Calculated properties

Calculations on the reaction B2* → 2 B* on Al-terminated Al3Ta(110) with optB88-vdW//rev-vdW-DF2 (remark: the same calculation in rev-vdW-DF2 missed its lab check) yield a forward barrier E$_{a}$,fwd, referenced to the adsorbed reactant of 2.11 eV. With r²SCAN, we obtain for the complex formed by a C dopant on an O site and a W dopant on an In site in bixbyite indium oxide in Ia$\bar{3}$ (charge +3, C1 symmetry, local vibrational mode: the 2nd highest of 2 found about its light atoms) (remark: its lab check passed, but had no case like this) a harmonic vibrational wavenumber of 733 cm⁻¹, a harmonic vibrational wavenumber after ¹²C → ¹³C isotopic substitution of the defect's C of 720 cm⁻¹ and a harmonic vibrational frequency with ¹⁸O substituted for ¹⁶O at an O site 1.52 Å from the defect C atom of 715 cm⁻¹. Calculations on the (10$\bar{1}$5) twin grain boundary in WC-structured WC with r²SCAN (remark: not checked against measurements; a lower structure may exist) yield a work of separation of 6.32 J m⁻². With PW6B95-D3(BJ)//ωB97X-D3(BJ), we obtain for the pre-reaction complex for the gas-phase abstraction reaction MoO$_{2}$Cl$_{2}$ + SiCl$_{3}$ → MoO$_{2}$Cl + SiCl$_{4}$ (spin multiplicity 2) (remark: not checked against measurements) an enthalpy relative to the separated reactants at 298 K of -14.4 kJ mol⁻¹. Calculations on CF2 adsorbed on hydroxylated wurtzite ZnO(10-10), with 3.0 terminal OH, 3.0 bridging OH and 3.0 H2O per nm² (coverage 0.75 per nm², reacted: CHF2 (with H from the surface, on O)) with HSE06-D3//r2SCAN+rVV10 (remark: not checked against measurements; other products may be lower) yield a reactive adsorption energy relative to the gas-phase molecule (negative = exothermic) of -3.13 eV. Calculations on the aqueous oxidation of the Si-Si bond of SiH2(OH)-SiH2BH3⁻ (a cluster model of boron-doped silicon) by peracetic acid (3 additional explicit water molecules, 1 M etchant, single-step oxidation, alternative to the lowest pathway found) with r2SCAN-D4/SMD//B3LYP-D4 (remark: this method missed its lab check) yield a Δ‡G at 25 °C (greatest increase from the reactants or any preceding local minimum) of 49.1 kJ mol⁻¹. Calculations on the reaction [C5H7O2]* + MoOCl4 → Cl* + [C5H7O2]MoOCl3* at a full inhibitor layer of acetylacetone (enol) (bound by Hacac + OH* → C5H7O2* + H2O; 3.6 per nm²) on amorphous Al$_{2}$O$_{3}$ film surface with an areal OH density of 7.2/nm² (1.11 nm² supercell, gas pressure 10 Pa) with transition-state theory on rev-vdW-DF2//r2SCAN+rVV10 (remark: not checked against measurements; a higher saddle may lie on the way; a product has no bond to the surface, and might desorb; an unconfirmed saddle; one patch of a glass that a learned potential made; the adsorbed precursor is ionized, so this holds only at about one per cell; the slab has a lower form; with estimated vibrations) yield a log10(r$_{net}$ / s⁻¹) per site at 250 °C, competing reactions neglected of -23.9, a log10(r$_{net}$ / s⁻¹) per site at 400 °C, competing reactions neglected of -18.7 and a log10(r$_{net}$ / s⁻¹) per site at 550 °C, competing reactions neglected of -15.4. Calculations on an O atom (bonded to 4 Zn; 3.50 Å from the defect) at an O vacancy holding two H (charge +2; as one H on metal and a hydroxyl; the missing O was bonded to 1 In and 3 Zn; nearest metals Zn at 1.9 Å, Zn at 2.0 Å, Zn at 2.4 Å, In at 2.6 Å and Ga at 3.1 Å) in amorphous multicomponent oxide with In, Ga and Zn cations in a mole ratio of 1:1:4 with r²SCAN (remark: such values missed their lab check; a learned potential made the glass) yield a ¹⁷O NMR quadrupolar coupling parameter C_Q of -3.61 MHz and an electric-field-gradient (EFG) asymmetry η of 0.63. With ωB97M-V//r2SCAN+rVV10, we obtain for the reaction OMe* + SiMe3(NMe2) → NMe2* + SiMe3(OMe) (SiMe3(NMe2) = (dimethylamino)trimethylsilane) on α-cristobalite SiO2(101) with 4.9 OCH3 per nm² (1.63 nm² cell) (remark: r2SCAN+rVV10 missed its lab check on barriers; a lower, reacted state exists) an energy barrier with respect to the adsorbed state of 1.64 eV. With RPBE, we obtain for substitutional S on Si sites at the (101) twin boundary of MnP-type NiSi (Γ = 1/1.01 atoms/nm²) (remark: not checked against measurements) an E$_{seg}$ at the most stable segregation site, relative to a substitutional site in bulk NiSi (negative if bound) of -0.25 eV. With HSE06, we obtain for F on O's site in amorphous In-Ga-Zn oxide (In:Ga:Zn = 2:1:1) (mean over sites) (remark: a learned potential made the glass; not checked against measurements) a reaction energy ΔE for V_O (charge 0) + ½F$_{2}$ → filled site (charge +1) with E$_{F}$ at the conduction band minimum (negative if favourable) of -4.40 eV and a reaction energy ΔE for V_O (charge +2) + ½F$_{2}$ → filled site (charge +1) with E$_{F}$ at the conduction band minimum (negative if favourable) of -4.48 eV. Calculations on the band of the C-C stretch of CH bonded to two C and Ru (the higher in wavenumber of 2 such; 2 modes per cell) at the reacting site after the step Si-H* + RuCp2 → Si-Ru(C5H5)* + CpH on 2×1-reconstructed (100) face of silicon with one hydrogen atom chemisorbed on every dimer atom (1.2 nm² supercell) with r2SCAN+rVV10 (remark: the product may have lower forms) yield a mean length of the bonds involved in the stretch of 1.431 angstrom, a longitudinal interatomic force constant (Cartesian IFC) of the bond of 27.5 eV/Å² and a participation of the named motion in the band of 68 %.